SiO2(101) (α-cristobalite, 4.9 single silanols/nm²), reaction Zn-O-H* + AlMe3 → Zn-O-AlMe2* + CH4 (next cycle's ligand exchange; following O-H* + ZnMe2 → O-ZnMe* + CH4 and then O-ZnMe* + H2O → O-Zn(OH)* + CH4; the grafted Zn is bonded to one O and one OH of the surface), A_cell = 1.63 nm² by HSE06-D3(BJ)//r2SCAN+rVV10 with a ωB97M-V cluster correction (remark: not checked against measurements; includes a rearrangement after desorption) => desorption energy of the gaseous product -0.09 eV